formula, symmetry, theory, electron effective mass [m_e]
Rb2 S1 Sb2 Te3, P1, TASK, 0.69
Au2 C4 K1 Rb1, P-4m2, TASK, 0.32